DFT results

Within AM05, a neutral Sb-on-P antisite defect (SbP) (site 6 of 7) in rhombohedral ordered InP0.875Sb0.125 (R3m) (48-atom supercell, elemental reference states) (remark: doubtful: it includes the strain energy of another functional's geometry) is found to have a formation energy of 0.4 eV. Within PET-MAD-S 1.6 (machine-learned potential), a neutral Nb-on-Pd antisite defect (NbPd) (site 5 of 5) in tetragonal NbPd14Ag (P4/mmm) (32-atom supercell, elemental reference states) is found to have a formation energy of -1.7 eV. A neutral Cu vacancy (VCu) (site 4 of 4) in tetragonal Cu9ZnGa2 (P4/mmm) (48-atom supercell, elemental reference states) was studied in SevenNet-l3i5 (machine-learned potential), where its formation energy equals 0.7 eV. A neutral Pd-on-Se antisite defect (PdSe) in rhombohedral Pd2Se3 (R-3c) (supercell size: 30 atoms, chemical potential limit: Se-rich) was studied in rev-vdW-DF2 (remark: doubtful: it includes the strain energy of another functional's geometry), where its formation energy equals 1.7 eV. Within DFT (PBEsol), a neutral Al vacancy (site 3 of 4) in In4Al4PAs7 (R3m) (48-atom cell, from the pure elements) (remark: doubtful) is found to have a formation energy of 3.1 eV. Within hybrid DFT (HSE06), a neutral Zn vacancy (VZn) (site 5 of 5) in tetragonal Ca2PdZn7 (P-4m2) (30-atom supercell, elemental reference states) (remark: doubtful: it includes the strain energy of another functional's geometry) is found to have a formation energy of 0.5 eV. Within DFT (PBEsol), a neutral O vacancy (site 2 of 2) in SrCaCr2O8 (I-4m2) (36-atom cell, from the pure elements) is found to have a formation energy of 4.2 eV. Within r2SCAN+D3(BJ)-ATM, a neutral O interstitial defect (O(i)) in hexagonal ordered W0.5Mo0.5SSe (P-6m2) (36-atom supercell, elemental reference states) (remark: doubtful: the cells may differ in a second way, such as a distortion that only some of them made, so their differences needn't come from the stated change) is found to have a formation energy of -0.1 eV. A neutral Yb vacancy (VYb) in C15b YbCu4In (24-atom supercell, elemental reference states) was studied in AM05 (remark: doubtful: it includes the strain energy of another functional's geometry), where its formation energy equals 3.1 eV. A neutral Al vacancy (VAl) (site 1 of 3) in orthorhombic ordered Ga0.4Al0.6P0.8As0.2 (Imm2) (30-atom supercell, elemental reference states) was studied in DFT (r2SCAN), where its formation energy equals 5.1 eV. A neutral H interstitial defect (H(i)) in tetragonal Zr2NbSi2 (P4/mbm) (30-atom supercell, elemental reference states) was studied in DFT (PBEsol), where its formation energy equals -1.0 eV. Within PET-MAD-S 1.6 (machine-learned potential), a neutral Nb vacancy (VNb) in cubic K2NbSnO6 (Fm-3m) (40-atom supercell, elemental reference states) is found to have a formation energy of 20.7 eV.